Q: What does HSE06 hybrid DFT give for K4Bi2O5 (space group P-1)?
A: The computed least direct gap is 3.79 eV and the computed band gap with spin-orbit coupling is 3.70 eV.

Task: estimate the HSE06 hybrid DFT result for Hg3SiS2F6 (space group P-3m1).
Answer: computed least direct gap 4.80 eV and computed band gap with spin-orbit coupling 4.42 eV